Compound  Symmetry  Method  Average volume per atom [Å^3/atom]
monoclinic SnSiGe2C  Cm  PET-OMAD-S (machine-learned potential)  19.0
orthorhombic Zn4N2HF  F222  PET-MAD-S 1.6 (machine-learned potential)  10.7